amorphous 2:2:1 indium-gallium-zinc oxide, random atom, defect-free; r²SCAN ΔSCF (remark: not checked against measurements; a learned potential made the glass); average In 3d chemical shift from the mean indium binding energy in the defect-free film (16 sites): 0.00 eV; In 3d chemical shift with respect to the average In 3d binding energy in the defect-free film, lowest of 16 sites: -0.46 eV; ΔBE(In 3d) relative to the In mean in the defect-free film (max of 16 sites): 0.50 eV; In 3d XPS BE shift variability between sites (1 SD, n = 16): 0.27 eV; mean In 3d core-level binding-energy shift over the 4 sites bonded to 5 O (relative to the In mean in the defect-free film): 0.26 eV; mean In 3d core-level binding-energy shift over the 12 sites bonded to 6 O (relative to the In mean in the defect-free film): -0.09 eV
amorphous InGaZnO4, In atom (with a share of the trapped electrons; neighbours O at 2.08, 2.09 and 2.20 Å; nearest metal In at 2.75 Å; 2.76 Å from the defect) at interstitial H (charge -1; as a hydroxyl; nearest metals Zn at 2.4 Å, Ga at 2.4 Å, Zn at 2.5 Å, In at 2.7 Å and In at 2.8 Å); HSE06 ΔSCF on r²SCAN geometries (remark: not checked against measurements; a learned potential made the glass; metals trap two of the electrons, and in HSE06 such forms are almost never as stable as charge +1; without the cell's charged background, about 0.2 eV higher per unit of positive charge); ΔBE(In 3d) relative to the In mean in the defect-free film: -0.31 eV
amorphous In-Ga oxide (In:Ga = 1:1), In atom (with a share of the trapped electrons; neighbours O at 2.10, 2.15, 2.19 and 2.30 Å; nearest metal In at 2.91 Å; 2.0 Å from the defect) at an O vacancy holding one H (charge -1; as H on metal; the missing O was bonded to 3 In and 1 Ga; nearest metals In at 2.0 Å, Ga at 2.1 Å, In at 2.2 Å, In at 2.4 Å and Ga at 3.2 Å); r²SCAN ΔSCF (remark: not checked against measurements; a learned potential made the glass; it may ionize in a larger cell; metals trap two of the electrons, and in HSE06 such forms are almost never as stable as charge +1; without the cell's charged background, about 0.2 eV higher per unit of positive charge); ΔBE(In 3d) relative to the In mean in the defect-free film: -1.03 eV
amorphous 2:1:1 indium-gallium-zinc oxide, In atom (with a share of the trapped electrons; neighbours O at 2.14, 2.21, 2.25 and 2.40 Å; nearest metal Ga at 2.89 Å; 1.68 Å from the defect) at an O vacancy (charge 0; the missing O was bonded to 2 In and 1 Ga; nearest metals Ga at 1.6 Å, In at 1.7 Å, In at 2.2 Å, Zn at 3.8 Å and In at 3.9 Å); r²SCAN ΔSCF (remark: not checked against measurements; a learned potential made the glass); ΔBE(In 3d) relative to the In mean in the defect-free film: 0.06 eV
In2O3 (amorphous), In atom (neighbours O at 2.12, 2.13, 2.17, 2.19, 2.20 and 2.36 Å; nearest metal In at 3.22 Å; 3.09 Å from the defect) at interstitial H (charge +1; as a hydroxyl; nearest metals In at 2.5 Å, In at 2.6 Å, In at 2.9 Å, In at 3.1 Å and In at 3.3 Å); LAK ΔSCF on r²SCAN geometries (remark: not checked against measurements; a learned potential made the glass; the structure isn't a minimum in HSE06; without the cell's charged background, about 0.2 eV higher per unit of positive charge); ΔBE(In 3d) relative to the In mean in the defect-free film: 0.39 eV
amorphous In-Ga-Zn oxide (In:Ga:Zn = 3:1:1), In atom (with a share of the trapped electrons; neighbours O at 2.12, 2.12, 2.32 and 2.50 Å; nearest metal Ga at 2.71 Å; 1.69 Å from the defect) at an O vacancy (charge 0; the missing O was bonded to 3 In and 1 Ga; nearest metals In at 1.7 Å, Ga at 1.7 Å, In at 2.6 Å, In at 2.8 Å and In at 3.5 Å); HSE06 ΔSCF on r²SCAN geometries (remark: not checked against measurements; a learned potential made the glass); ΔBE(In 3d) relative to the In mean in the defect-free film: -0.31 eV
amorphous 4:2:3 indium-gallium-zinc oxide, In atom (neighbours O at 2.10, 2.16, 2.16, 2.27 and 2.36 Å; H at 1.84 Å; nearest metal Ga at 2.85 Å; 1.84 Å from the defect) at an O vacancy holding two H (charge 0; as two H on metals; the missing O was bonded to 3 In and 1 Zn; nearest metals Zn at 2.1 Å, In at 2.2 Å, In at 2.3 Å, In at 2.5 Å and Zn at 3.1 Å); r²SCAN ΔSCF (remark: not checked against measurements; a learned potential made the glass); ΔBE(In 3d) relative to the In mean in the defect-free film: 0.13 eV
amorphous 2:1:3 indium-gallium-zinc oxide, In atom (with a share of the trapped electrons; neighbours O at 2.09, 2.14, 2.26 and 2.62 Å; nearest metal Ga at 2.63 Å; 2.09 Å from the defect) at an O vacancy holding one H (charge -1; as H on metal; the missing O was bonded to 2 In, 1 Ga and 1 Zn; nearest metals In at 2.1 Å, Zn at 2.1 Å, Ga at 2.1 Å, In at 2.2 Å and Zn at 3.3 Å); LAK ΔSCF on r²SCAN geometries (remark: not checked against measurements; a learned potential made the glass; metals trap two of the electrons, and in HSE06 such forms are almost never as stable as charge +1; includes a lasting rearrangement of the glass; without the cell's charged background, about 0.2 eV higher per unit of positive charge); ΔBE(In 3d) relative to the In mean in the defect-free film: 0.08 eV
amorphous In-Ga-Zn oxide (In:Ga:Zn = 5:1:3), In atom (neighbours O at 2.04, 2.07, 2.11, 2.17 and 2.56 Å; nearest metal Ga at 3.22 Å; 2.47 Å from the defect) at an O vacancy (charge +2; the missing O was bonded to 3 In; nearest metals In at 2.1 Å, In at 2.4 Å, In at 2.5 Å, Ga at 3.1 Å and Zn at 3.5 Å); LAK ΔSCF on r²SCAN geometries (remark: not checked against measurements; a learned potential made the glass; without the cell's charged background, about 0.2 eV higher per unit of positive charge); ΔBE(In 3d) relative to the In mean in the defect-free film: 0.32 eV
a-InZnO (In:Zn = 5:1), In atom (neighbours O at 2.08, 2.13, 2.15, 2.18 and 2.21 Å; H at 1.89 Å; nearest metal Zn at 3.13 Å; 1.89 Å from the defect) at an O vacancy holding one H (charge +1; as H on metal; the missing O was bonded to 4 In; nearest metals In at 2.2 Å, In at 2.3 Å, In at 2.5 Å, In at 2.7 Å and Zn at 2.9 Å); LAK ΔSCF on r²SCAN geometries (remark: not checked against measurements; a learned potential made the glass; without the cell's charged background, about 0.2 eV higher per unit of positive charge); ΔBE(In 3d) relative to the In mean in the defect-free film: -0.28 eV
a-InZnO (In:Zn = 1:3), metal with a share of the trapped electrons at an O vacancy holding one H (charge -1; with two electrons trapped on metals); HSE06 ΔSCF on r²SCAN geometries (remark: not checked against measurements; a learned potential made the glass; without the cell's charged background, about 0.2 eV higher per unit of positive charge; most sites may ionize in a larger cell; some sites include a lasting rearrangement of the glass; most sites are probably less stable than at charge +1); In 3d core-level shift (CLS) averaged over 5 In sites and referenced to the mean In binding energy in the defect-free film: -0.48 eV; lowest shift in In 3d core-electron binding energy (ΔCEBE) among 5 indium sites, measured from the indium mean in the defect-free film: -0.83 eV; highest In 3d core-level shift among 5 In sites, relative to the mean In 3d binding energy of the defect-free film: -0.12 eV; Zn 2p core-level shift (CLS) averaged over 10 Zn sites and referenced to the mean Zn binding energy in the defect-free film: 0.04 eV; lowest shift in Zn 2p core-electron binding energy (ΔCEBE) among 10 zinc sites, measured from the zinc mean in the defect-free film: -0.44 eV; highest Zn 2p core-level shift among 10 Zn sites, relative to the mean Zn 2p binding energy of the defect-free film: 0.47 eV
amorphous 3:2:1 indium-gallium-zinc oxide, In atom (neighbours O at 2.01, 2.06, 2.11 and 2.15 Å; nearest metal Ga at 3.27 Å; 3.5 Å from the defect) at interstitial H (charge +1; as a hydroxyl; nearest metals Ga at 2.4 Å, Ga at 2.7 Å, In at 2.8 Å, Ga at 3.1 Å and Ga at 3.4 Å); LAK ΔSCF on r²SCAN geometries (remark: not checked against measurements; a learned potential made the glass; without the cell's charged background, about 0.2 eV higher per unit of positive charge); ΔBE(In 3d) relative to the In mean in the defect-free film: 0.67 eV
amorphous In-Ga oxide (In:Ga = 3:1), In atom (neighbours O at 2.08, 2.18, 2.18 and 2.19 Å; H at 1.92 Å; nearest metal In at 3.09 Å; 1.92 Å from the defect) at an O vacancy holding one H (charge +1; as H on metal; the missing O was bonded to 3 In and 1 Ga; nearest metals In at 2.1 Å, In at 2.4 Å, In at 2.5 Å, Ga at 3.2 Å and Ga at 3.4 Å); HSE06 ΔSCF on r²SCAN geometries (remark: not checked against measurements; a learned potential made the glass; includes a lasting rearrangement of the glass; without the cell's charged background, about 0.2 eV higher per unit of positive charge); ΔBE(In 3d) relative to the In mean in the defect-free film: 0.28 eV
amorphous SiO2 on an amorphous InGaZnO4 substrate (structural model 2), In atom (bonded to 6 O at 2.09 to 2.42 Å; 6.1 Å into the amorphous InGaZnO4 from the interface) in a stack; PBEsol ΔSCF on HSE06 geometries (remark: atoms' shifts narrowly missed their lab check; one small model of the interface); In 3d BE shift (reference: mean peak position inside the amorphous InGaZnO4 film): 0.37 eV; In 3d XPS shift (initial-state part, referenced to the average peak position inside the amorphous InGaZnO4 film): 0.38 eV; final-state screening component of the In 3d XPS shift from the mean line in the bulk-like region of the amorphous InGaZnO4: -0.01 eV
amorphous 3:1:2 indium-gallium-zinc oxide, In atom (neighbours O at 2.06, 2.12, 2.17, 2.20 and 2.25 Å; nearest metal Zn at 3.04 Å; 2.66 Å from the defect) at interstitial H (charge +1; as a hydroxyl; nearest metals Zn at 2.4 Å, In at 2.7 Å, In at 2.7 Å, In at 2.7 Å and Ga at 3.4 Å); LAK ΔSCF on r²SCAN geometries (remark: not checked against measurements; a learned potential made the glass; without the cell's charged background, about 0.2 eV higher per unit of positive charge); ΔBE(In 3d) relative to the In mean in the defect-free film: 0.00 eV
amorphous 10:1:1 indium-gallium-zinc oxide, In atom (with a share of the trapped electrons; neighbours O at 2.10, 2.12, 2.15 and 2.28 Å; nearest metal In at 2.87 Å; 1.85 Å from the defect) at an O vacancy (charge 0; the missing O was bonded to 3 In; nearest metals In at 1.5 Å, In at 1.9 Å, In at 2.6 Å, In at 3.0 Å and In at 3.5 Å); LAK ΔSCF on r²SCAN geometries (remark: not checked against measurements; a learned potential made the glass); ΔBE(In 3d) relative to the In mean in the defect-free film: -0.15 eV